Calculated properties

PdPtGe2 [Pmn21] | r²SCAN (remark: metallic, and in good metals electrons carry most of the heat) | B/G: 2.49 | P-wave velocity VP: 4.47 km/s | sound velocity vT (shear mode): 2.29 km/s | Debye sound velocity vD: 2.56 km/s | Debye temperature: 301 K | κph,min: 0.78 W/m-K
Ba-Cu-Ga-Al compound BaCu₂Ga₂Al [Cmcm] | r²SCAN (remark: metallic, and in good metals electrons carry most of the heat) | B/G: 1.51 | P-wave velocity VP: 4.76 km/s | sound velocity vT (shear mode): 2.82 km/s | Debye sound velocity vD: 3.12 km/s | Debye temperature: 350 K | κph,min: 0.82 W/m-K
La-Pd-Al compound La₄Pd₁₂Al [Im-3m] | r²SCAN (remark: metallic, and in good metals electrons carry most of the heat) | B/G: 4.50 | P-wave velocity VP: 4.00 km/s | sound velocity vT (shear mode): 1.66 km/s | Debye sound velocity vD: 1.87 km/s | Debye temperature: 210 K | κph,min: 0.58 W/m-K
La₈P₃Te₃S [R-3m] | r²SCAN+rVV10 (remark: metallic, and in good metals electrons carry most of the heat) | B/G: 1.83 | P-wave velocity VP: 4.38 km/s | sound velocity vT (shear mode): 2.46 km/s | Debye sound velocity vD: 2.74 km/s | Debye temperature: 258 K | κph,min: 0.52 W/m-K
vanadium molybdenum gallium carbide V₃MoGa₂C₂ [P3m1] | r²SCAN (remark: metallic, and in good metals electrons carry most of the heat) | B/G: 1.53 | P-wave velocity VP: 7.16 km/s | sound velocity vT (shear mode): 4.23 km/s | Debye sound velocity vD: 4.69 km/s | Debye temperature: 607 K | κph,min: 1.6 W/m-K
barium zirconium tungsten oxide BaZrWO₆ [P-31c] | r²SCAN | B/G: 2.53 | P-wave velocity VP: 4.87 km/s | sound velocity vT (shear mode): 2.48 km/s | Debye sound velocity vD: 2.78 km/s | Debye temperature: 329 K | κph,min: 0.86 W/m-K
yttrium tin selenide Y₅SnSe₄ [I4/m] | r²SCAN+rVV10 (remark: metallic, and in good metals electrons carry most of the heat) | B/G: 1.78 | P-wave velocity VP: 4.83 km/s | sound velocity vT (shear mode): 2.73 km/s | Debye sound velocity vD: 3.04 km/s | Debye temperature: 310 K | κph,min: 0.67 W/m-K
ruthenium aluminum germanide Ru₅Al₄Ge [P4/mmm] | r²SCAN (remark: metallic, and in good metals electrons carry most of the heat) | B/G: 2.04 | P-wave velocity VP: 6.56 km/s | sound velocity vT (shear mode): 3.57 km/s | Debye sound velocity vD: 3.99 km/s | Debye temperature: 501 K | κph,min: 1.4 W/m-K
Ni-Ir-Zn compound NiIrZn₂ [Fm-3m] | r²SCAN (remark: metallic, and in good metals electrons carry most of the heat) | B/G: 2.90 | P-wave velocity VP: 4.83 km/s | sound velocity vT (shear mode): 2.35 km/s | Debye sound velocity vD: 2.64 km/s | Debye temperature: 337 K | κph,min: 0.97 W/m-K
bismuth indium selenide BiIn₂Se₄ [Imma] | r²SCAN+rVV10 (remark: metallic, and in good metals electrons carry most of the heat) | B/G: 5.93 | P-wave velocity VP: 3.26 km/s | sound velocity vT (shear mode): 1.21 km/s | Debye sound velocity vD: 1.38 km/s | Debye temperature: 133 K | κph,min: 0.33 W/m-K
Cu₆FeGeS₈ [F-43m] | r²SCAN (remark: metallic, and in good metals electrons carry most of the heat) | B/G: 2.99 | P-wave velocity VP: 5.23 km/s | sound velocity vT (shear mode): 2.52 km/s | Debye sound velocity vD: 2.83 km/s | Debye temperature: 322 K | κph,min: 0.84 W/m-K
Mn-Zr-Al compound Mn₂ZrAl [Fm-3m] | r²SCAN (remark: metallic, and in good metals electrons carry most of the heat) | B/G: 1.73 | P-wave velocity VP: 5.08 km/s | sound velocity vT (shear mode): 2.90 km/s | Debye sound velocity vD: 3.23 km/s | Debye temperature: 380 K | κph,min: 0.95 W/m-K
Y-Ni-In-Ga compound Y₃NiIn₃Ga₂ [P-62m] | r²SCAN (remark: metallic, and in good metals electrons carry most of the heat) | B/G: 1.40 | P-wave velocity VP: 4.84 km/s | sound velocity vT (shear mode): 2.92 km/s | Debye sound velocity vD: 3.23 km/s | Debye temperature: 346 K | κph,min: 0.77 W/m-K
Sr-Pd-In compound SrPdIn₆ [P4/mmm] | r²SCAN (remark: metallic, and in good metals electrons carry most of the heat) | B/G: 2.58 | P-wave velocity VP: 3.40 km/s | sound velocity vT (shear mode): 1.72 km/s | Debye sound velocity vD: 1.93 km/s | Debye temperature: 194 K | κph,min: 0.43 W/m-K
silver tantalum tungsten oxide AgTaWO₆ [P-31c] | r²SCAN | B/G: 3.00 | P-wave velocity VP: 3.89 km/s | sound velocity vT (shear mode): 1.87 km/s | Debye sound velocity vD: 2.10 km/s | Debye temperature: 265 K | κph,min: 0.76 W/m-K
V-Ni-Ru compound V₅NiRu₆ [Immm] | r²SCAN (remark: metallic, and in good metals electrons carry most of the heat) | B/G: 2.82 | P-wave velocity VP: 6.21 km/s | sound velocity vT (shear mode): 3.04 km/s | Debye sound velocity vD: 3.42 km/s | Debye temperature: 431 K | κph,min: 1.2 W/m-K
Sc5Ru4Sn [P4/mmm] | r²SCAN (remark: metallic, and in good metals electrons carry most of the heat) | B/G: 2.32 | P-wave velocity VP: 5.31 km/s | sound velocity vT (shear mode): 2.78 km/s | Debye sound velocity vD: 3.11 km/s | Debye temperature: 357 K | κph,min: 0.90 W/m-K
CuCd(SeO3)2 [P21/c] | r²SCAN | B/G: 2.41 | P-wave velocity VP: 3.62 km/s | sound velocity vT (shear mode): 1.87 km/s | Debye sound velocity vD: 2.09 km/s | Debye temperature: 257 K | κph,min: 0.69 W/m-K
Ca5Ni15B4 [P63/mmc] | r²SCAN (remark: metallic, and in good metals electrons carry most of the heat) | B/G: 2.05 | P-wave velocity VP: 5.93 km/s | sound velocity vT (shear mode): 3.22 km/s | Debye sound velocity vD: 3.59 km/s | Debye temperature: 459 K | κph,min: 1.3 W/m-K
VFe2 [I4/mmm] | r²SCAN (remark: metallic, and in good metals electrons carry most of the heat) | B/G: 1.64 | P-wave velocity VP: 6.25 km/s | sound velocity vT (shear mode): 3.62 km/s | Debye sound velocity vD: 4.02 km/s | Debye temperature: 519 K | κph,min: 1.4 W/m-K
Mn-Co-Ga compound Mn₁₅Co₄Ga [P4/mmm] | r²SCAN (remark: metallic, and in good metals electrons carry most of the heat) | B/G: 1.68 | P-wave velocity VP: 5.06 km/s | sound velocity vT (shear mode): 2.92 km/s | Debye sound velocity vD: 3.24 km/s | Debye temperature: 407 K | κph,min: 1.1 W/m-K
Sc-Zr-Zn compound ScZr₂Zn [I4/mmm] | r²SCAN (remark: metallic, and in good metals electrons carry most of the heat) | B/G: 1.88 | P-wave velocity VP: 5.06 km/s | sound velocity vT (shear mode): 2.82 km/s | Debye sound velocity vD: 3.14 km/s | Debye temperature: 339 K | κph,min: 0.78 W/m-K
Hf-Nb-Sn compound HfNb₆Sn₆ [P6/mmm] | r²SCAN (remark: metallic, and in good metals electrons carry most of the heat) | B/G: 1.51 | P-wave velocity VP: 5.06 km/s | sound velocity vT (shear mode): 3.00 km/s | Debye sound velocity vD: 3.32 km/s | Debye temperature: 359 K | κph,min: 0.81 W/m-K
LaTeCl [P4/nmm] | r²SCAN+rVV10 | B/G: 2.01 | P-wave velocity VP: 4.20 km/s | sound velocity vT (shear mode): 2.30 km/s | Debye sound velocity vD: 2.56 km/s | Debye temperature: 250 K | κph,min: 0.53 W/m-K